1. LaF3(0001), ligand transfer F* + Al(CH3)2(OCH3) → OCH3* + AlF(CH3)2, which hands OCH3 to a top La atom (originally bonded to 9 F), 1.33 nm² cell: ωB97M-V//r²SCAN+rVV10 (remark: r2SCAN+rVV10 missed its lab check on barriers; a higher saddle may lie on the way; a lower path may exist; other bonds change too) intrinsic barrier from the adsorbed state 1.31 eV, transition state energy with respect to the separated reactants -0.97 eV, reverse barrier height referenced to the adsorbed products 1.09 eV, overall barrier height with desorption, max(E$_j$ − E$_i$) for state j after state i 2.21 eV
2. InF$_3$ (01$\bar{1}$2) surface, ligand transfer F* + HI → I* + HF, which hands I to a top In atom (originally bonded to 6 F), surface area of 1.17 nm² per cell: HSE06-D3(BJ)//r²SCAN+rVV10 (remark: r2SCAN+rVV10 missed its lab check on barriers) intrinsic barrier from the adsorbed state 0.20 eV, transition state energy with respect to the separated reactants -0.20 eV, reverse barrier height referenced to the adsorbed products 1.03 eV
3. otherwise H-covered diamond(001)-2×1, reaction PH2* → PH* + H* (decomposition of an adsorbed fragment; the group's H moves to a surface C atom that is bonded to its site) at the two atoms of one dimer (C-PH2 and bare C), 1.01 nm² cell: ωB97M-V//r²SCAN+rVV10 with a CCSD(T) cluster correction (remark: r2SCAN+rVV10 missed its lab check on barriers) reaction barrier 0.78 eV, reverse barrier 1.92 eV
4. slab of Ge(110) whose top-layer atoms are each capped with one H, etch step (*Ge)(*GeH)GeCl2 + HCl(g) → (*Ge)GeCl3 + *GeH2 (HCl breaking the Ge-Ge chain bond; once the site has reacted with 1 HCl), simulation cell of 1.36 nm²: HSE06-D3(BJ)//r²SCAN+rVV10 with a ωB97M-V cluster correction (remark: r2SCAN+rVV10 missed its lab check on barriers; a higher saddle may lie on the way; other bonds change too; the saddle covers only a later part of the step) ΔE‡ relative to the adsorbed reactants 1.85 eV, TS energy relative to isolated reactants 1.58 eV
5. (0001) surface of β-Si$_3$N$_4$ terminated by NH$_2$ (6.0 nm⁻²) and NH (6.0 nm⁻²), etch step (*N)2(*NH)TiF + HF(g) + H2O(g) → (*N)2TiF2···*NH2 + H2O(g) (HF adding across the Ti-N back bond (to *NH), with H2O as the proton's relay; Ti in place of the reacting Si atom), simulation cell of 1.50 nm²: HSE06-D3(BJ)//r²SCAN+rVV10 (remark: r2SCAN+rVV10 missed its lab check on barriers; a lower path may exist) ΔE‡ relative to the adsorbed reactants 1.07 eV
6. Si(100)-(2×1) with a monolayer of hydrogen (one H on every dimerized Si), reaction Si-H* + Al(acac)3 → Si-Al(acac)2* + Hacac (ligand exchange on a hydrogen-ended surface), in-plane supercell area of 1.18 nm²: rev-vdW-DF2//r²SCAN+rVV10 (remark: not checked against measurements; crowded by its periodic images) barrier height ΔE‡ referenced to the adsorbed reactant state 2.26 eV, TS energy relative to isolated reactants 1.57 eV, reverse activation barrier E$_a$,r with respect to the adsorbed products 0.20 eV
7. hydroxylated monoclinic HfO2(-111), with 2.3 terminal OH and 2.3 bridging OH per nm², reaction O-H* + SiH4 → O-SiH3* + H2 (first ligand exchange), 1.31 nm² cell: HSE06-D3(BJ)//r²SCAN+rVV10 (remark: r2SCAN+rVV10 missed its lab check on barriers; the saddle may be that of another motion) activation barrier (largest energy increase from a minimum to a saddle) 0.53 eV, TS energy relative to isolated reactants -0.12 eV, E$_a$,rev, largest minimum-to-saddle rise 1.06 eV, overall kinetic barrier (largest E$_{later}$ − E$_{earlier}$ over all pairs of states, counting desorption) 0.53 eV
8. α-cristobalite SiO$_2$(101) with 4.9 × 10¹⁴ OCH$_3$ cm⁻², etch step (*O)3Si(OCH3) + HF(g) → (*O)3SiF + CH3OH(g) (HF replacing OCH3), simulation cell of 1.63 nm²: HSE06-D3(BJ)//r²SCAN+rVV10 (remark: r2SCAN+rVV10 missed its lab check on barriers) ΔE‡ relative to the adsorbed reactants 1.26 eV, TS energy relative to isolated reactants 0.81 eV, reverse activation barrier with respect to the adsorbed final state 1.43 eV
9. Hf$_2$Si$_2$O$_5$N$_2$ glass, reaction Si-N + H2 → Si-H + H-N of one molecule with one Si-N bond, bond with min. E$_{TS}$ among those tested: r²SCAN+rVV10 (remark: barely checked against measurements; a learned potential made the glass; probably about 0.2 eV too low, to judge by coupled cluster on molecules; the search is unsure in glasses with a metal; the attacked bond doesn't fully break; a higher saddle may lie on the way) barrier height from the molecule's lowest-energy configuration adjacent to the bond 1.27 eV
10. 4H-SiC(000$\bar{1}$):H (1 H per top C), etch step (*Si)3CH + HCl(g) → (*Si)3CCl + H2(g) (HCl replacing H), simulation cell of 0.98 nm²: RPBE//r²SCAN+rVV10 (remark: r2SCAN+rVV10 missed its lab check on barriers; on the hexagonally stacked one of this polytype's two terraces) ΔE‡ relative to the adsorbed reactants 3.47 eV, TS energy relative to isolated reactants 3.53 eV, reverse activation barrier with respect to the adsorbed final state 2.56 eV, overall barrier height (greatest energy of any state above any preceding one, desorption steps included) 3.53 eV
11. otherwise clean GaN(10$\bar{1}$0) surface, reaction C2H5* + H* → C2H6(g) (recombinative desorption) at two top atoms that face each other across a trough (Ga-C2H5 and N-H), A = 1.32 nm² per surface cell: r²SCAN+rVV10 (remark: this method missed its lab check on barriers) activation energy from the start of the reaction path 1.47 eV, E$_b$,rev referenced to the adsorbed products 0.72 eV
12. Nb(110) with a terrace Cl coverage of 3.3 nm⁻², etch step *NbOCl + *Cl → NbOCl2(g) (the Nb is an adatom, and takes Cl from the terrace), surface area of 1.23 nm² per cell: RPBE//r²SCAN+rVV10 (remark: not checked against measurements) activation energy E$_a$ 0.52 eV
13. H-passivated AlN(0001) (2×2) surface with N adatoms, reaction GeH4(g) + H* → GeH3* + H2(g) (exchange with a surface group; the molecule's H atom bonds to the surface group's H atom, and the rest of the molecule stays on the surface) at a surface N adatom, A = 1.00 nm² per surface cell: RPBE//r²SCAN+rVV10 (remark: not checked against measurements) forward reaction barrier from the adsorbed state 2.90 eV, E$_{TS}$ relative to separated reactants 3.00 eV, overall kinetic barrier for reaction and desorption (largest cumulative climb between any state and a later one) 3.00 eV
14. clean (111) surface of Rh, reaction Cl* + SiMe3* → SiMe3Cl (ligand's removal by a reducing agent's fragment; following SiMe3Cl → SiMe3* + Cl*; the grafted Si is bonded to one Rh of the surface), A = 0.99 nm² per surface cell: rev-vdW-DF2//r²SCAN+rVV10 (remark: not checked against measurements; its electronic state is in doubt; r2SCAN+rVV10's magnetism here may be an artefact) reaction barrier 1.58 eV, E$_b$,rev referenced to the adsorbed products 0.74 eV, overall kinetic barrier for reaction and desorption (largest cumulative climb between any state and a later one) 1.58 eV
15. a-Si$_2$N$_2$O with coverages of 1.7 nm⁻² for NH$_2$, 3.4 nm⁻² for OH and 3.4 nm⁻² for NH, etch step (*NH)(*O)Si(OH)2 + H2O(g) → (*NH)Si(OH)3 + *OH (H2O breaking the Si-O back bond, with a neighbouring group of the surface as the proton's relay; once the site has reacted with 1 H2O), initial coordination shell of the reacting Si: 3 O at 1.62, 1.63 and 1.66 Å plus 1 N at 1.71 Å, scissile bond 1.66 Å, supercell area 1.18 nm²: RPBE//r²SCAN+rVV10 (remark: r2SCAN+rVV10 missed its lab check on barriers; its edge-sharing tetrahedra may be unusually reactive; one patch of a glass that a learned potential made; one site of one small amorphous model; the surface is metastable, as it has a lower form) ΔE‡ relative to the adsorbed reactants 2.22 eV, TS energy relative to isolated reactants 1.79 eV, reverse barrier 1.17 eV
16. β-Ga$_2$O$_3$(010), hydroxylated, terminal OH 5.8 nm⁻², bridging OH 5.8 nm⁻², reaction OH* + EtOH → OEt* + H2O (surface group's replacement), A = 1.37 nm² per surface cell: RPBE//r²SCAN+rVV10 (remark: not checked against measurements; the barrier may be largely the molecule's release from another site) forward reaction barrier from the adsorbed state 0.59 eV, E$_{TS}$ relative to separated reactants 0.58 eV, E$_b$,rev referenced to the adsorbed products 0.59 eV, overall kinetic barrier for reaction and desorption (largest cumulative climb between any state and a later one) 0.59 eV
17. clean (2×2)-reconstructed GaAs(111)A surface, reaction PH3(g) → PH2* + H* (dissociative adsorption; PH2 goes to the Ga atom and H to the As atom) at two bonded surface atoms (bare Ga and bare As), A = 1.66 nm² per surface cell: r²SCAN+rVV10 (remark: this method missed its lab check on barriers) forward reaction barrier from the adsorbed state 1.21 eV, E$_{TS}$ relative to separated reactants 0.67 eV, reverse barrier 0.99 eV
18. otherwise clean AlAs(110) surface, reaction C(CH3)3* → H* + CH2C(CH3)2(g) (β-hydride elimination; the group's β H atom goes to the Al atom that bore the alkyl) at two bonded surface atoms (Al-C(CH3)3 and bare As), A = 1.36 nm² per surface cell: RPBE//r²SCAN+rVV10 (remark: not checked against measurements; a lower path may exist; the saddle covers only part of the step) reaction barrier 0.87 eV, E$_b$,rev referenced to the adsorbed products 0.31 eV
19. LiF(100), ligand transfer F* + Ti(NMe2)4 → NMe2* + TiF(NMe2)3, which hands NMe2 to a top Li atom (originally bonded to 5 F), 1.18 nm² cell: rev-vdW-DF2//r²SCAN+rVV10 (remark: r2SCAN+rVV10 missed its lab check on barriers; a higher saddle may lie on the way; a lower path may exist; crowded by its periodic images; the saddle may be that of another motion) intrinsic barrier from the adsorbed state 2.01 eV, transition state energy with respect to the separated reactants 1.62 eV, activation energy of the reverse reaction, measured from an intermediate 0.07 eV
20. bare bixbyite In2O3(111), etch step Br2(g) → Br (on 1 O) + Br (on 2 In) (Br2 breaking its Br-Br bond), 1.78 nm² cell: rev-vdW-DF2//r²SCAN+rVV10 (remark: not checked against measurements; a barrierless path may exist; a lower path may exist) ΔE‡ relative to the adsorbed reactants 0.20 eV, TS energy relative to isolated reactants -0.60 eV, reverse barrier 0.71 eV
21. otherwise clean GaSb(110) surface, reaction PH3(g) + Cl* → PH2* + HCl(g) (exchange with a surface group; the molecule's H atom bonds to the surface group's Cl atom, and the rest of the molecule stays on the surface) at a surface Ga atom, H on an adjacent Sb, 1.58 nm² surface cell: r²SCAN+rVV10 (remark: not checked against measurements; the saddle may be that of another motion) forward reaction barrier from the adsorbed state 1.19 eV, E$_{TS}$ relative to separated reactants 0.21 eV, E$_b$,rev referenced to the adsorbed products 0.03 eV, overall kinetic barrier for reaction and desorption (largest cumulative climb between any state and a later one) 1.73 eV
22. bare wurtzite ZnO(10-10), ligand transfer O* + TaF5 → O-TaF4* + F*, which hands F to a top Zn atom (originally bonded to 3 O), 1.34 nm² cell: HSE06-D3(BJ)//r²SCAN+rVV10 (remark: not checked against measurements; a higher saddle may lie on the way; the saddle may be that of another motion) intrinsic barrier from the adsorbed state 0.95 eV, transition state energy with respect to the separated reactants -2.07 eV, reverse barrier 0.02 eV
23. a-InGaZnO$_4$ slab with a surface OH concentration of 6.9 per nm², reaction O-H* + AlEt3 → O-AlEt2* + C2H6 (first ligand exchange), in-plane supercell area of 1.16 nm²: HSE06-D3(BJ)//r²SCAN+rVV10 (remark: r2SCAN+rVV10 missed its lab check on barriers; one patch of a glass that a learned potential made) barrier height ΔE‡ referenced to the adsorbed reactant state 0.48 eV, TS energy relative to isolated reactants -1.60 eV, reverse activation barrier E$_a$,r with respect to the adsorbed products 2.05 eV
24. bare (110)-oriented In$_{0.5}$Ga$_{0.5}$As substrate, etch step NF3(g) → F (on 1 In) + NF2 (on 1 As) (NF3 breaking its N-F bond), simulation cell of 1.46 nm²: RPBE//r²SCAN+rVV10 (remark: not checked against measurements; the alloy is an ordered stand-in) ΔE‡ relative to the adsorbed reactants 0.17 eV, TS energy relative to isolated reactants 0.36 eV, reverse barrier 1.61 eV, largest energy rise from any state to a later one on the reaction profile (overall barrier) 0.36 eV
25. otherwise clean Ge(001)-2×1 in which the first atom's dimer partner is one P atom, reaction Cl* + H* → HCl(g) (recombinative desorption) at neighbouring atoms of two dimers in one row (Ge-Cl and Ge-H), A = 2.56 nm² per surface cell: r²SCAN+rVV10 (remark: this method missed its lab check on barriers) reaction barrier 2.00 eV, E$_b$,rev referenced to the adsorbed products 0.19 eV, overall kinetic barrier for reaction and desorption (largest cumulative climb between any state and a later one) 2.12 eV
26. hydrogenated amorphous silicon, with 10% H (modelled as H12Si108), reaction Si-H + HCl → Si-Cl + H2 of one molecule with one Si-H bond, at one 1.5 Å bond picked for a low product, with the attacked Si bonded to 1 H and 3 Si, and the leaving H to 1 Si: PBE0-D3(BJ) on r²SCAN+rVV10 geometries (remark: barely checked against measurements; a learned potential made the glass; probably about 0.2 eV too low, to judge by coupled cluster on molecules) barrier height from the molecule's lowest-energy configuration adjacent to the bond 0.94 eV
27. MgO (100) surface, no adsorbates, ligand transfer O* + TiF4 → O-TiF3* + F*, which hands F to a top Mg atom (originally bonded to 5 O), surface area of 1.41 nm² per cell: ωB97M-V//r²SCAN+rVV10 (remark: not checked against measurements; a higher saddle may lie on the way; the saddle may be that of another motion) intrinsic barrier from the adsorbed state 2.35 eV, transition state energy with respect to the separated reactants -0.02 eV, reverse barrier 0.00 eV
28. clean anatase TiO$_2$(101), ligand transfer O* + MoF6 → O-MoF5* + F*, which hands F to a top Ti atom (originally bonded to 5 O), surface area of 1.55 nm² per cell: HSE06-D3(BJ)//r²SCAN+rVV10 (remark: not checked against measurements; a barrierless path may exist; a lower path may exist) intrinsic barrier from the adsorbed state 0.23 eV, transition state energy with respect to the separated reactants -0.37 eV, reverse barrier 1.89 eV, effective activation energy E$_a$,eff (largest uphill climb from any state to a later one) 0.23 eV
29. amorphous La2Si2O7, reaction La-O + NH3 → La-NH2 + H-O of one molecule with one La-O bond, at one 2.68 Å bond picked as typical, with the attacked La bonded to 7 O, and the leaving O to 1 Si and 3 La at angles of 88°, 102° and 105° to the bond: rev-vdW-DF2 on r²SCAN+rVV10 geometries (remark: barely checked against measurements; a learned potential made the glass; other bonds change too; probably about 0.2 eV too low, to judge by coupled cluster on molecules; the search is unsure in glasses with a metal; a higher saddle may lie on the way) barrier height from the molecule's lowest-energy configuration adjacent to the bond 0.83 eV
30. otherwise H-covered Ge(001)-2×1, reaction SiHCl3(g) → SiHCl2* + Cl* (dissociative adsorption; SiHCl2 goes to the Ge atom and Cl to the B atom) at the two atoms of one dimer (bare Ge and bare B), 2.56 nm² cell: r²SCAN+rVV10 (remark: this method missed its lab check on barriers) forward reaction barrier from the adsorbed state 0.46 eV, E$_{TS}$ relative to separated reactants 0.08 eV, maximum uphill energy along the reaction pathway, from any state to any later one 0.46 eV
31. clean AlAs(110), reaction Te (adatom) + As (top layer) → Te (top layer) + As (adatom) (an adatom's exchange into the top layer), 1.36 nm² cell: HSE06-D3(BJ)//r²SCAN+rVV10 (remark: not checked against measurements) reaction barrier 0.79 eV, reverse barrier 0.62 eV
32. α-AlF3(01-12) with one added AlF3 unit, ligand transfer F* + CCl4 → Cl* + CFCl3, which hands Cl to the added Al atom (originally bonded to 5 F), 1.92 nm² cell: r²SCAN+rVV10 (remark: this method missed its lab check on barriers; a higher saddle may lie on the way; the barrier may be largely the molecule's release from another site; the products lie above the transition state) intrinsic barrier from the adsorbed state 1.31 eV, transition state energy with respect to the separated reactants 0.58 eV